Computed values

Within r²SCAN, monoclinic Li2Al2Se3Te (C2, #5) is found to have a lowest ω_opt(Γ) (< 0 if imaginary) of 72.16 cm^-1, a ⟨ε∞⟩ of 4.865 and a mean long-wavelength refractive index of 2.206.